DFT results

Pd₂InO₄ (C2/c), Sn_In defect, sublattice concentration 1/4
functional: r2SCAN+rVV10
remark: doubtful: it includes the strain energy of another functional's geometry
substitution energy: -0.66 eV

MoP (P3m1), Lu substituting for Mo, 1 in 18
functional: SCAN+rVV10
remark: doubtful: it includes the strain energy of another functional's geometry
substitution energy: -0.24 eV

Ag₂SiS₃ (Cmc2₁), Sn_Si defect, sublattice concentration 1/6
functional: r2SCAN
substitution energy: 0.96 eV

W4MoGe5Si5 (P1), As substituting for Ge (next to 2 Ge, 3 Si and 5 W), 1 in 10
functional: HSE06
remark: doubtful: it includes the strain energy of another functional's geometry
substitution energy: 0.43 eV

TaWCr2 (Fm-3m), V substituting for Cr, 1 in 16
functional: PET-OMat-S (machine-learned potential)
substitution energy: 0.01 eV

fergusonite YNbO₄ (C2/c), Bi_Nb defect, sublattice concentration 1/4
functional: r2SCAN
substitution energy: 7.78 eV

Ba3MoO6 (R-3), F substituting for O (site 1 of 2), 1 in 24
functional: HSE06
substitution energy: -1.17 eV

Hg5ZnSeTe5 (P1), Bi substituting for Te (site 4 of 5), 1 in 15
functional: r2SCAN+SOC
remark: doubtful: it includes the strain energy of another functional's geometry
substitution energy: 1.29 eV